Computed values

crystal; symmetry; theory; formation energy from the elements [eV atom⁻¹]
monoclinic Ba₄Tl₃InP₄; Cm, No. 8; r²SCAN; -0.83